DFT results

pyrochlore Zr2La2O7, point defect S_O (next to 4 La), on 1 of 28 sublattice sites by SevenNet-0 (machine-learned potential) => substitution energy 4.6 eV
MoCo3Si5 (space group I-4m2), Ru substituting for Co (next to 8 Si), 1 in 12 by r2SCAN+rVV10 (remark: doubtful: it includes the strain energy of another functional's geometry) => substitution energy 0.6 eV
rhombohedral Al4C3 (space group R-3m), point defect Ge_C (5-fold site), on 1 of 27 sublattice sites by DFT-r2SCAN => substitution energy 4.6 eV
Ga5InP4As2 (space group Cm), point defect Zn_Ga (site 4 of 5), on 1 of 15 sublattice sites by SevenNet-l3i5 (machine-learned potential) => substitution energy 0.4 eV
SnAg2Au (space group I-4m2), point defect Pd_Au, on 1 of 8 sublattice sites by DFT-HSE06 => substitution energy -0.9 eV
Al3B5P5As3 (space group P3m1), point defect Hg_Al (site 2 of 3), on 1 of 9 sublattice sites by PBEsol+D3(BJ) (remark: doubtful: it includes the strain energy of another functional's geometry) => substitution energy 1.3 eV
Mo2NbTa2S10 (space group P1), point defect Sb_S (site 5 of 10), on 1 of 20 sublattice sites by rVV10 => substitution energy 2.4 eV
CaBa3Ge2O8 (space group P-3m1), point defect Cl_O (2-fold site), on 1 of 16 sublattice sites by SOGGA11 => substitution energy 2.4 eV